First-principles data

With WC, we obtain for a two-dimensional crystal of ordered MoSe0.5Te1.5 (P2/m, monoclinic) (N = 2 layers) a conduction band minimum below the vacuum level of 4.08 eV.
Calculations on the (100) surface of NaBGeO4 (I-4) (9.6 Å film) with HSE06 yield a conduction band minimum below the vacuum level of 3.64 eV.
Calculations on the (010) surface of Ti2Te3 (C2/m) (3.7 Å film) with HSE12s yield a conduction band minimum below the vacuum level of 4.39 eV.
With r²SCAN, we obtain for the (100) surface of Ba2ZnBi2 intermetallic (Cmc21, orthorhombic) (9.7 Å thick layer) a conduction band minimum below the vacuum level of 2.90 eV.
Calculations on a (100)-oriented film of Rb2PBr5 (≈12-Å-thick layer, indices in the ordered crystal's lattice basis) with HSE06 yield a conduction band minimum below the vacuum level of 3.19 eV.
Calculations on the (11-20) surface of FrZnBi intermetallic (P-6m2, hexagonal) (7.0 Å thick layer) with GGA-PBEsol yield a conduction band minimum below the vacuum level of 2.92 eV.
Calculations on a sheet of ScSiTe3 (P-31m) (2 layers) with LDA yield a conduction band minimum below the vacuum level of 5.02 eV.
Calculations on the niobium mononitride (110) surface (I41md, tetragonal) (5.1 Å thick layer) with LAK yield a conduction band minimum below the vacuum level of 2.75 eV.
Calculations on the Sr2CN2F2 (11-20) surface (P-3m1, trigonal) (10.0 Å thick layer) with LDA yield a conduction band minimum below the vacuum level of 1.36 eV.
With r2SCAN+D3(BJ), we obtain for the (010) surface of silver cadmium gallium telluride (AgCdGaTe3) (Cm, monoclinic) (4.4 Å thick layer) a conduction band minimum below the vacuum level of 3.23 eV.
Calculations on the MgAgAs-type LuPtSb (110) surface (11.4 Å thick layer) with HISS yield a conduction band minimum below the vacuum level of 3.66 eV.
With HSE12, we obtain for the (100) surface of Sn4GeTe5 (I4) (19.7 Å film) a conduction band minimum below the vacuum level of 3.50 eV.
With GGA-PBEsol, we obtain for the KAg2PSe4 (100) surface (I-42m, tetragonal) (10.3 Å thick layer) a conduction band minimum below the vacuum level of 3.63 eV.
With HSE06, we obtain for the (11-20) surface of In2Ga2N3As (R3m) (7.1 Å film) (remark: doubtful: this k-mesh is coarse for a metal) a conduction band minimum below the vacuum level of 4.33 eV.
Calculations on the (11-20) surface of rubidium lithium mercury fluoride (RbLiHgF6) (P312, trigonal) (5.4 Å thick layer) with r²SCAN yield a conduction band minimum below the vacuum level of 7.30 eV.
Calculations on the (11-20) surface of sodium silver gold telluride (Na2AgAuTe2) (P-6m2, hexagonal) (4.7 Å thick layer) with GGA-PBEsol yield a conduction band minimum below the vacuum level of 3.01 eV.